| compound | system | functional | remark | result |
|---|---|---|---|---|
| reaction SiH3N(CH3)2* → N(CH3)2* + SiH3* on Ru/Si-terminated CsCl-type RuSi(110) precovered with 6.2 CO per nm² | 0.97 nm² cell | RPBE//rev-vdW-DF2 | the surface itself rearranges; an adsorbed state may be short-lived; no saddle was found on the path; the reactant is unbound in this method, so this means little | peak energy of the proposed reaction pathway with respect to the adsorbed reactant 0.69 eV |
| MoBr$_4$* → MoBr$_3$* + Br* over Si-terminated Mo$_3$Si(110) in the presence of 7.4 CH$_3$ per nm² | 1.35 nm² cell | rev-vdW-DF2 | this method missed its lab check on clean surfaces' barriers; the layer has a lower arrangement that the search missed; the barrier may be far too high, as the top wasn't joined to the reactant; no saddle, as the path falls straight to the products | peak energy of the proposed reaction pathway with respect to the adsorbed reactant 0.60 eV |
| reaction Al(C2H5)(Cp)* → Al(C2H5)* + (Cp)* on Al-terminated D023-ZrAl3(110) | - | RPBE//rev-vdW-DF2 | no saddle, as the path falls straight to the products; the top lies below the separated reactants or products | peak energy of the proposed reaction pathway with respect to the adsorbed reactant -0.09 eV |
| reaction Co(tmeda)* → Co* + tmeda* on Si-terminated CoSi2(111) precovered with 2.7 Co per nm² | 1.12 nm² cell, tmeda: tetramethylethylenediamine | rev-vdW-DF2 | this method missed its lab check on clean surfaces' barriers; the barrier may be far too high, as the path may not begin at the reactant's lowest pose; the barrier may be far too high, as the top wasn't joined to the reactant; no saddle, as the path falls straight to the products | peak energy of the proposed reaction pathway with respect to the adsorbed reactant 0.96 eV; maximum of the proposed path's energy profile (separately adsorbed products set to zero) 0.94 eV |
| decomposition of surface-bound SiH$_2$(CH$_3$)$_2$ to surface-bound SiH(CH$_3$)$_2$ and hydrogen adatom on Ni(111) | - | rev-vdW-DF2 | this method missed its lab check; it probably has a faster way to split; no saddle was found on the path | peak energy of the proposed reaction pathway with respect to the adsorbed reactant 0.00 eV; apparent barrier along the proposed path, referenced to the gas-phase reactant -0.31 eV |
| TaCl$_5$* → TaCl$_4$* + Cl* over Si-terminated TaSi$_2$(10$\bar{1}$2) in the presence of 6.5 CH$_3$ per nm² | 1.53 nm² cell | r2SCAN+rVV10//rev-vdW-DF2 | the same calculation in rev-vdW-DF2 missed its lab check on clean surfaces' barriers; the surface itself rearranges; the layer rearranges into a higher form than its reference, and a lower one may exist; getting through the layer probably has a higher barrier; no saddle, and the path may rise further | peak energy of the proposed reaction pathway with respect to the adsorbed reactant 0.69 eV; apparent barrier along the proposed path, referenced to the gas-phase reactant -0.07 eV |
| surface reaction SiH$_2$Br(ads) → SiH$_2$(ads) + Br(ads) on ScSi(010) with mixed Sc/Si termination (c < a < b) | - | RPBE//rev-vdW-DF2 | a bond is so stretched that an adsorbate may be little more than its pieces; no saddle was found on the path | peak energy of the proposed reaction pathway with respect to the adsorbed reactant 0.00 eV |
| bond scission in Ru(CO)$_5$* to give Ru(CO)$_4$* and CO* on Al-terminated RuAl(100) with a pre-existing Ru adlayer of 22.3 atoms per nm² | 1.61 nm² cell | optB88-vdW//rev-vdW-DF2 | the same calculation in rev-vdW-DF2 missed its lab check on clean surfaces' barriers; the program warned about an electronic state; an adsorbed state may be short-lived; it may split as it lands; the search may have missed a lower arrangement of the layer; no saddle was found on the path | peak energy of the proposed reaction pathway with respect to the adsorbed reactant 0.12 eV |
| MoF$_6$(ads) → MoF$_5$(ads) + F(ads) on tetragonal MoSi$_2$(112) (Si termination, F precoverage 14.5 nm⁻²) | 1.24 nm² cell | rev-vdW-DF2 | this method missed its lab check on clean surfaces' barriers; the surface itself rearranges; the layer rearranges into a lower form than its reference; it may split as it lands; the layer has a lower arrangement that the search missed; counts from the reactant's rearranged layer; the top may be too high, as its layer is in a higher form than the reactant's; may include a further rebuilding of the surface; no saddle was found on the path | peak energy of the proposed reaction pathway with respect to the adsorbed reactant 0.21 eV |
| Co(CO)$_2$* → Co(CO)* + CO* step on a mixed Al/Co-terminated CoAl(110) slab carrying 5.5 co-adsorbed AlCl per nm² | 0.91 nm² cell | rev-vdW-DF2 | this method missed its lab check on clean surfaces' barriers; the layer rearranges into a higher form than its reference, and a lower one may exist; no saddle, as the path falls straight to the products; the top lies below the separated reactants or products | peak energy of the proposed reaction pathway with respect to the adsorbed reactant -0.01 eV |
| the reaction BI3* → BI2* + I* on Mo(110) | - | RPBE//rev-vdW-DF2 | no saddle, as the path falls straight to the products; a reactant or product has no intact minimum; further bonds break past the saddle | peak energy of the proposed reaction pathway with respect to the adsorbed reactant 0.04 eV; apparent barrier along the proposed path, referenced to the gas-phase reactant -0.33 eV |
| Ru(CH$_2$CHCHCH$_2$)(CO)$_3$(ads) → Ru(CO)$_3$(ads) + CH$_2$CHCHCH$_2$(ads) on H-covered Ru(0001), initial H coverage 10.1 atoms nm⁻² | 1.59 nm² cell | optB88-vdW//rev-vdW-DF2 | the same calculation in rev-vdW-DF2 missed its lab check on clean surfaces' barriers; a ligand is bound by another atom than usual; the barrier may be too high, as the path starts above the reactants' lowest state; the search may have missed a lower arrangement of the layer; no saddle was found on the path | peak energy of the proposed reaction pathway with respect to the adsorbed reactant 0.76 eV |
| the reaction O2* → 2 O* on Si/Ti-terminated C54-TiSi2(131) (axes a < b < c) | - | RPBE//rev-vdW-DF2 | it probably has a faster way to split; no saddle, as the path falls straight to the products | peak energy of the proposed reaction pathway with respect to the adsorbed reactant 0.09 eV; apparent barrier along the proposed path, referenced to the gas-phase reactant -2.41 eV |
| reaction Al(EtCp)(CH3)2* → Al(CH3)2* + (EtCp)* on Al/Ni-terminated NiAl(110) | - | rev-vdW-DF2 | this method missed its lab check; an adsorbate's ring lies on the surface, and has nearly left its metal; no saddle was found on the path | peak energy of the proposed reaction pathway with respect to the adsorbed reactant 0.00 eV |
| reaction CoCp(CO)2* → CoCp(CO)* + CO* on Co/Si-terminated CoSi(100) precovered with 2.6 N(CH3)2 per nm² | 1.56 nm² cell | r2SCAN+rVV10//rev-vdW-DF2 | the same calculation in rev-vdW-DF2 missed its lab check on clean surfaces' barriers; the energy of spin polarization is rev-vdW-DF2's; an adsorbed state may be short-lived; no saddle, as the path falls straight to the products; the slab's lower magnetic state isn't used | peak energy of the proposed reaction pathway with respect to the adsorbed reactant 0.37 eV |